DFT results

TaRh2Ir8 (C2/m) by DFT (r2SCAN) => mean Bader effective charge QB of Ta 1.77 e, mean Bader effective charge QB of Rh 0.10 e, mean Bader effective charge QB of Ir -0.24 e
Hf3Zn2Al3 (Cmcm) by DFT (r2SCAN) => product of resistivity and electron mean free path along the least favourable axis 27.3 ×10⁻¹⁶ Ω m²
Zr3Co2In3 (P-62m) by DFT (r2SCAN) => B0 114 GPa
C20H17ClN2O4 (P1) by hybrid DFT (HSE06) => calculated lowest direct bandgap 4.17 eV, calculated electronic band gap Eg with SOC included 4.12 eV